DFT results

Sc3Ni2RhSn3 [P-62m] / r²SCAN / interband ε2 (0.5 eV) 2.1 / interband ε2 (0.75 eV) 6.2 / interband ε2 (1 eV) 19 / interband ε2 (1.25 eV) 20 / interband ε2 (1.5 eV) 21 / interband ε2 (2 eV) 27
Sr₃Cu₄Sb₄ [Immm] / r²SCAN / interband ε2 (0.5 eV) 4.7 / interband ε2 (0.75 eV) 4.0 / interband ε2 (1 eV) 7.3 / interband ε2 (1.25 eV) 8.1 / interband ε2 (1.5 eV) 8.5 / interband ε2 (2 eV) 15